Calculated properties

1. free pair of neutral carbon and oxygen atoms, lowest electronic state found, relative to the separated-atom limit: scalar-relativistic Hartree-Fock (remark: not checked against measurements) energy relative to the separated atoms at R = 0.6 Å 65.92 eV, energy relative to the separated atoms at R = 0.7 Å 26.77 eV, energy relative to the separated atoms at R = 0.8 Å 6.873 eV, energy relative to the separated atoms at R = 0.9 Å -2.660 eV, energy relative to the separated atoms at R = 1 Å -6.616 eV
2. free pair of neutral oxygen and zinc atoms, lowest electronic state found, relative to the separated-atom limit: scalar-relativistic LDA (remark: not checked against measurements) energy relative to the separated atoms at R = 0.9 Å 48.19 eV, energy relative to the separated atoms at R = 1 Å 26.97 eV, energy relative to the separated atoms at R = 1.1 Å 13.89 eV, energy relative to the separated atoms at R = 1.2 Å 6.015 eV, energy relative to the separated atoms at R = 1.3 Å 1.444 eV, energy relative to the separated atoms at R = 1.4 Å -1.060 eV